compound, symmetry, functional, result
C3Y2Zr, #139, r2SCAN, lowest optical phonon frequency at Γ (imaginary shown as negative) 141.1 cm⁻¹
ordered Sn0.125Ge0.25Si0.625, #160, GFN1-xTB (tight binding), average volume per atom 23.6 Å³/atom